| Compound | Symmetry | Functional | Result |
|---|---|---|---|
| Cs3YU2Te6 | C2/m | r2SCAN+rVV10 | electron mass (along a) 0.35 m_e; electron mass (along b) 0.35 m_e; electron mass (normal to the ab plane) 0.60 m_e |
| MgNi₂RuC | No. 123 | DFT-r2SCAN | shear modulus 104 GPa; Young's modulus 266 GPa; Poisson ratio 0.28; density 7.34 g/cm³; hydrostatic bulk modulus 204 GPa; universal anisotropy index 0.49 |
| YHfNi | No. 129 | DFT-r2SCAN | resistivity times mean free path along worst axis 15.9 ×10⁻¹⁶ Ω m² |
| ScMn₂GeC | No. 63 | DFT-r2SCAN | volume 14 Å³ per atom |
| BiNbNiSe₃ | No. 11 | DFT-r2SCAN | volume 24 Å³ per atom |
| Cs₂Ce(PO₄)₂ | No. 164 | DFT-r2SCAN | mean Bader basin volume (Cs) 36.9 Å³; mean Bader basin volume (Ce) 16.1 Å³; mean Bader basin volume (P) 2.8 Å³; mean Bader basin volume (O) 18.1 Å³ |
| SrPt₂Zn₅ | No. 71 | DFT-r2SCAN | mean Bader basin volume (Sr) 19.0 Å³; mean Bader basin volume (Pt) 25.1 Å³; mean Bader basin volume (Zn) 16.0 Å³ |
| Co₃(BO₃)₂ | No. 18 | r2SCAN+U | mean Bader charge (Co) 1.43 e; mean Bader charge (B) 2.41 e; mean Bader charge (O) -1.52 e |